{"formula": "SrHfO3(001) (orthorhombic perovskite type)/Cu(111) interface", "xc": "r2SCAN+rVV10 with HSE06 band edges", "electron barrier [eV]": 2.25}
{"formula": "film of InGaO3(0001) on Nd2O3(0001)", "xc": "r2SCAN+rVV10", "work of separation [J/m²]": 1.34, "shortest distance across [Å]": 1.84, "interface dipole [eV]": -0.683}